Simulation summary

MgCd2HgSeTe3 (space group P1) by PBEsol (remark: doubtful: it relaxed to a cell whose proportions differ from the given one's by over 8%) → hole mass (harmonic mean over directions) 0.154 m_e, energy of mixing from MgCd3SeTe3 and MgHg3SeTe3 in the Cm structure -0.602 meV/atom